First-principles data

| Formula | Symmetry | Method | Crystal density [g/cm3] | Signed distance to the hull of all other phases (positive above) [meV per atom] | Cohesive energy [eV/atom] |
|---|---|---|---|---|---|
| Rb-Li-Bi compound RbLi2Bi | Fm-3m, no. 225 | r2SCAN+rVV10 | 4.86 | 118 | 2.13 |